Simulation summary

optB88-vdW//rev-vdW-DF2 gives HCOOH adsorbed on CO-precovered Ru(0001) with 5.9 CO per nm² (periodic surface cell of 1.02 square nanometres) (remark: the same calculation in rev-vdW-DF2 missed its lab check on clean surfaces) an adsorption energy (negative if bound) of -0.94 eV and a change in adsorption energy from the clean surface (positive if weaker) of -0.08 eV.

HSE06-D3//r2SCAN+rVV10 predicts that pyridine adsorbed on α-cristobalite SiO2(101) with 4.9 F per nm² (non-dissociative adsorption, θ = 0.61 nm⁻²) (remark: not checked against measurements) has an adsorption energy (negative if bound) of -0.58 eV.

HSE06-D3//r2SCAN+rVV10 gives SiMeCl3 adsorbed on amorphous Al2O3 with 7.2 OH per nm² (coverage 0.90 per nm², intact) (remark: not checked against measurements; one small patch, and a learned potential made the glass; the surface is metastable, as it has a lower form; at best metastable, as a reacted form is lower in r2SCAN+rVV10; a bond of the surface opens) an adsorption energy (negative if bound) of -0.96 eV.

rev-vdW-DF2//r2SCAN+rVV10 gives HfCp(NMe2)3 adsorbed on Si(111), with one H on each top Si atom (non-dissociative adsorption, θ = 0.87 nm⁻²) (remark: not checked against measurements) an adsorption energy (negative if bound) of -0.56 eV.

RPBE//rev-vdW-DF2 gives Mo(CO)6* on Mo(321) (remark: the same calculation in rev-vdW-DF2 missed its lab check; some starts fell apart, so it may be short-lived) an adsorption energy (negative if bound) of -2.40 eV and a formation energy (against Mo(s), CH4(g), H2O(g) and H2(g)) of 9.36 eV.

RPBE-D3//r2SCAN+rVV10 gives C2H6 on the monoclinic HfO2(-111) facet, hydroxylated with 2.3 terminal and 2.3 bridging OH per nm² and carrying 2.3 H2O per nm² (non-dissociative adsorption, θ = 0.76 nm⁻²) (remark: not checked against measurements) an adsorption energy (negative if bound) of -0.33 eV.

r2SCAN+rVV10 gives AlMe2Cl adsorbed on bare β-Si3N4(0001) (non-dissociative adsorption, θ = 0.67 nm⁻²) (remark: not checked against measurements; counts from the monomer, though the vapour can be largely dimers; the surface is metastable, as it has a lower form; at best metastable, as a reacted form is lower in r2SCAN+rVV10) an adsorption energy (negative if bound) of -4.18 eV.

r2SCAN+rVV10 gives Ti(NMe2)4 adsorbed on bare Cu(111) (non-dissociative adsorption, θ = 0.67 nm⁻²) (remark: this method missed its lab check) an adsorption energy (negative if bound) of -1.64 eV.

HSE06-D3//r2SCAN+rVV10 gives atomic F adsorbed on bare Si0.5Ge0.5(100), with buckled dimers (p(2×2)) (coverage 0.82 per nm²) (remark: the same calculation in r2SCAN+rVV10 missed its lab check; one random arrangement of the alloy) an adsorption energy (negative if bound) of -5.26 eV and an adsorption energy (against half a free F2 molecule) of -4.49 eV.

r2SCAN+rVV10//rev-vdW-DF2 gives CH3CH(CH3)OH adsorbed on Si-terminated C54-TiSi2(111) (remark: the same calculation in rev-vdW-DF2 missed its lab check) an adsorption energy (negative if bound) of -0.58 eV and a formation energy (against CH4(g), H2O(g) and H2(g)) of 1.80 eV.

r2SCAN+rVV10//rev-vdW-DF2 gives Ta(CH3)3Cl2(ads) on nitrogen-terminated ε-TaN(10-11) (remark: the same calculation in rev-vdW-DF2 missed its lab check; some starts fell apart, so it may be short-lived) an adsorption energy (negative if bound) of -3.80 eV and a formation energy (against Ta(s), CH4(g), HCl(g) and H2(g)) of -3.02 eV.

r2SCAN+rVV10 gives adsorption system of SF4 on hydroxylated ZrO2(-111) (monoclinic phase), 4.5 bridging OH nm^-2 (non-dissociative adsorption, θ = 0.75 nm⁻²) (remark: not checked against measurements; at best metastable, as a reacted form is lower in r2SCAN+rVV10) an adsorption energy (negative if bound) of -0.97 eV.

RPBE gives atomic Cl adsorbed on bare tetragonal W2N(001), of the β-Mo2N type (adsorbate surface density 0.68 × 10¹⁸ m⁻²) (remark: the same calculation in r2SCAN+rVV10 missed its lab check; the surface is metastable, as it has a lower form) an adsorption energy (negative if bound) of -3.88 eV and an adsorption energy (against half a free Cl2 molecule) of -2.58 eV.

HSE06-D3//r2SCAN+rVV10 predicts that N2O on hydroxyl-covered wurtzite ZnO(0001), bridging OH density 5.6 nm⁻² (non-dissociative adsorption, θ = 0.92 nm⁻²) (remark: not checked against measurements; the slab has an unscreened polarization field) has an adsorption energy (negative if bound) of -0.27 eV.